1. cubic CuInIrTi in F-43m, No. 216, (111) in-plane biaxial strain of +0.8%: vdW-DF3-opt1 density of states within about 0.2 eV of the Fermi level 0.852 states/eV per atom, mean Fermi velocity 2.869 10⁵ m/s
2. monoclinic C4H10N2S4 in P2_1/c, No. 14, under 8 GPa: r2SCAN+D3(BJ) mean distance to the nearest neighbour 1.213 Å, shortest distance from H to its first shell of neighbours 1.019 Å, longest distance from H to its first shell of neighbours 1.084 Å
3. trigonal Co3Ni2Pt in P3m1, No. 156: HISS computed band gap 0.00 eV
4. cubic SeTe in Fm-3m, No. 225: r2SCAN-L density of states within about 0.2 eV of the Fermi level 0.569 states/eV per atom, mean Fermi velocity 15.07 10⁵ m/s, energy relative to the P1 structure 163.6 meV/atom
5. trigonal Cl6KMnNa in P312, No. 149: MACE-MPA-0 (machine-learned potential) bulk modulus 8 GPa
6. SrNiTeO6 in P312: DD-RSH-CAM computed band gap 4.36 eV
7. cubic CoCuIrW in F-43m, No. 216, under 2 GPa: HSE06 hybrid DFT magnetic moment 0.27 μB per atom
8. rhombohedral ordered Cd0.5Zn0.5S0.25Te0.75 in R3m, No. 160: DFT (PBEsol) shear modulus (Hill average) 16.80 GPa, Young's modulus (Hill average) 45.04 GPa, elastic constant C11 68.24 GPa, elastic constant C12 34.60 GPa, elastic constant C13 32.58 GPa, elastic constant C33 89.08 GPa